First-principles data

CoSn2 [Fm-3m, no. 225] by DFT-r2SCAN -> wavelength of the dip in reflectivity 430 nm, reflectance at the dip minimum 37 %